Calculated properties

Calculations on MoO$_{2}$Cl$_{2}$ on 4H-SiC(0001) terminated by one H atom per surface Si atom (associative (non-dissociative) adsorption at 1.02 nm⁻²) with RPBE-D3//r2SCAN+rVV10 (remark: not checked against measurements) yield an adsorption energy (negative if bound) of -0.36 eV.
Calculations on AlCl3/SrO-terminated tetragonal SrTiO3(001) (clean) (undissociated, 0.83 molecules/nm²) with rev-vdW-DF2//r2SCAN+rVV10 (remark: not checked against measurements; the real surface's reconstruction is left out; counts from the monomer, though the vapour can be largely dimers) yield an adsorption energy (negative if bound) of -4.10 eV.